DFT results

[GGA-PBEsol] a single Cu adatom on Ta(110) with Cr in a quarter of its top layer (remark: the added element's arrangement is assumed): energy change for site exchange with a surface atom = 1.026 eV
[RPBE] Sn adatom on Fe(100): energy change for site exchange with a surface atom = 0.393 eV